First-principles data

r2SCAN+U predicts that RbFeF3 (space group Cmmm) has an E_form of -2.8 eV atom⁻¹.
DFT (r2SCAN) predicts that Y2Ni2In (space group Cmmm) has an E_form of -0.5 eV atom⁻¹.
r2SCAN+rVV10 gives FrUSe3 (space group Pm-3m) an E_form of -1.5 eV atom⁻¹.
DFT (r2SCAN) predicts that AcGaTiO5 (space group C2/c) has an E_form of -3.1 eV atom⁻¹.
When CoTe2 (Pnnm) is measured, the formation enthalpy is -19.5 kcal/mol (measured at 603-723 K, corrected to 298 K with estimated heat capacity change, emf cell). r2SCAN+rVV10 predicts that CoTe2 (cobalt ditelluride) (space group P6_3mc) has an E_form of -0.2 eV atom⁻¹.
DFT (r2SCAN) gives NaCuRe2O8 (space group C2/m) an E_form of -1.6 eV atom⁻¹.
DFT (r2SCAN) predicts that MgB (space group R-3m) has an E_form of -0.1 eV atom⁻¹.
r2SCAN+rVV10 gives CsBe2Br5 (space group C2) an E_form of -1.4 eV atom⁻¹.